Calculated properties

We ran DFT (LDA) on a neutral Zr-on-Co antisite (6-fold site) in Co₇Zr₄Ge₆ (space group Im-3m, cubic) (34-atom supercell) and found that its electronic density of states near the Fermi level (within about 0.4 eV) is 0.551 states/eV per atom.
When the (110) face of Ni₂Pd₃Fe₃Mn₂ (space group P4mm, tetragonal) (film 3.8 angstroms in thickness) is calculated with DFT (PBEsol) (remark: not the ground state), the electronic density of states near the Fermi level (within about 0.2 eV) is 0.879 states/eV per atom, the spin polarization around the Fermi energy is -54.92 % and the largest local magnetic moment (spin contribution) is 4.176 μB.
When La4Pd4Zn3Sn (space group Pm) is calculated with SOGGA (remark: doubtful: it includes the strain energy of another functional's geometry), the mixing energy relative to LaPdZn and LaPdSn in the Pnma structure is 3.926 meV atom⁻¹.
We ran BEEF-vdW on La₅BaSb₆ (space group C2/m, monoclinic) and found that its calculated bandgap is 0.00 eV.
When MgHg3Se2Te2 (space group Cmm2) is calculated with hybrid DFT (HSE06), the calculated largest energy gap near the Fermi level is 0.638 eV and the calculated energy gap between occupied and unoccupied states is 0.638 eV.
When Cd₃S₂Te (space group Fdd2, orthorhombic) is calculated with hybrid DFT (HSE06), the average volume per atom is 28.4 A^3/atom.
We ran r2SCAN+SOC on the (010) surface of WPt2Ge3 (space group Pmc21) (9.3 Å film) and found that its work function φ is 4.72 eV.
We ran r2SCAN+rVV10 on RhFeS₄ (space group P2₁/c, monoclinic) and found that its electronic density of states near the Fermi level (within about 0.4 eV) is 0.632 states/eV per atom.
We ran r2SCAN+SOC on a Pb dopant on a Sb site in enargite-type Cu₃SbS₄ (1 out of 4) and found that its electronic density of states near the Fermi level (within about 0.4 eV) is 0.311 states/eV per atom.
We ran r2SCAN+rVV10 on a Rb dopant on a Cs site in CsNO₂ (space group P3₁21, trigonal) (1 out of 9) (remark: doubtful: it includes the strain energy of another functional's geometry) and found that its substitutional energy is 0.13 eV.
When a neutral H interstitial defect in double perovskite RuLa₂LiO₆ (40-atom supercell) is calculated with hybrid DFT (HSE06) (remark: not the ground state), the calculated energy gap between occupied and unoccupied states is 1.132 eV, the total spin moment per cell is 11 μB and the largest local magnetic moment (spin contribution) is 1.826 μB.
When Fe₃MnTe₄ (space group P-43m, cubic) is calculated with DFT (PBEsol) (remark: not the ground state), the calculated bandgap is 0.00 eV.
We ran r2SCAN+rVV10 on a neutral Cu vacancy defect in In₃CuAgAu (space group C2/m, monoclinic) (pure-element reservoirs, 36-atom supercell) and found that its formation energy is 0.17 eV.
We ran WC on SrCaIrPtSn4 (space group Amm2) and found that its electronic density of states near the Fermi level (within about 0.4 eV) is 0.395 states/eV per atom.
We ran r2SCAN+rVV10 on a Zr dopant on a Mn site (next to 4 Co and 4 Mn) in AlCoMn₂ (space group F-43m, cubic) (1 out of 16) and found that its total spin moment per cell is 61 μB and its largest local magnetic moment (spin contribution) is 3.735 μB.
We ran WC on the (11-20) face of VMnKF₆ (space group P312, trigonal) (film 5.5 angstroms in thickness) and found that its largest local magnetic moment (spin contribution) is 4.609 μB.